With r2SCAN, we obtain for La2O2(CN2) (space group Cmce) a density ρ of 5.61 g cm⁻³, a ΔE vs. competing phases of -65 meV per atom and a cohesion energy of 6.72 eV/atom.